According to DFT (LDA), an atomically thin sheet of NiI<sub>2</sub> (remark: without LO-TO splitting) has a maximum zone-center phonon frequency (no LO-TO splitting) of 178 1/cm.

At the Stillinger-Weber (force field) level, rhombohedral CdHgSSe [R3m, No. 160] (pressure: 4 GPa) (remark: without LO-TO splitting) shows a maximum zone-center phonon frequency (no LO-TO splitting) of 376 1/cm.

According to PET-OMAD-S (machine-learned potential), tetragonal Bi<sub>2</sub>CdS<sub>4</sub> [I-42d, No. 122] (remark: without LO-TO splitting) has a maximum zone-center phonon frequency (no LO-TO splitting) of 299 1/cm.

At the SevenNet-l3i5 (machine-learned potential) level, tetragonal Cd<sub>3</sub>Zn<sub>2</sub>S<sub>5</sub> [I4/mmm, No. 139] (remark: without LO-TO splitting) shows a maximum zone-center phonon frequency (no LO-TO splitting) of 272 1/cm.